At the DFT (r2SCAN) level, the 24 Zn atoms in melt-quenched amorphous InGaZnO4 (quench rate 3 K/ps) (defect-free, melt-quenched sample 5) (remark: not checked against measurements; a learned potential made the glass) shows a one-sigma scatter of initial-state 1s BE shifts among Zn atoms of 0.27 eV, a minimum initial-state Zn 1s binding energy shift relative to the mean of -0.60 eV and a largest positive deviation of the initial-state Zn 1s core-electron binding energy (CEBE) from its mean over the atoms of 0.55 eV. At the DFT (r2SCAN) level, the 42 Zn atoms in amorphous phase of In-Ga-Zn-O with 1:3:6 cation stoichiometry (defect-free, melt-quenched sample 1) (remark: not checked against measurements; a learned potential made the glass) shows a one-sigma scatter of initial-state 1s BE shifts among Zn atoms of 0.33 eV, a minimum initial-state Zn 1s binding energy shift relative to the mean of -0.85 eV and a largest positive deviation of the initial-state Zn 1s core-electron binding energy (CEBE) from its mean over the atoms of 0.75 eV. According to DFT (r2SCAN), the 12 Zn atoms in amorphous phase of In-Ga-Zn-O with 4:1:1 cation stoichiometry (defect-free, melt-quenched sample 4) (remark: not checked against measurements; a learned potential made the glass) has a one-sigma scatter of initial-state 1s BE shifts among Zn atoms of 0.26 eV, a minimum initial-state Zn 1s binding energy shift relative to the mean of -0.39 eV and a largest positive deviation of the initial-state Zn 1s core-electron binding energy (CEBE) from its mean over the atoms of 0.51 eV. At the DFT (r2SCAN) level, the 48 Zn atoms in amorphous oxide of Ga and Zn in the atomic ratio 1:2 (defect-free, melt-quenched sample 1) (remark: not checked against measurements; a learned potential made the glass) shows a one-sigma scatter of initial-state 1s BE shifts among Zn atoms of 0.29 eV, a minimum initial-state Zn 1s binding energy shift relative to the mean of -0.78 eV and a largest positive deviation of the initial-state Zn 1s core-electron binding energy (CEBE) from its mean over the atoms of 0.70 eV.